r²SCAN molecular dynamics gives one impact of a neutral 25 eV Ar atom on amorphous SiO2 with 4.1 Si-CH3 per nm² (incident along the normal, on a line that passes 1.54 Å from O 3.2 Å below the top and 1.40 Å from O 5.8 Å below the top, slab at 0 K) (remark: not checked against measurements; the total energy wasn't well conserved; one trajectory, not a mean; a learned potential made the glass) a reflected Ar kinetic energy of 1.96 eV and a ratio of outgoing to incoming kinetic energy for scattered argon of 7.8 %.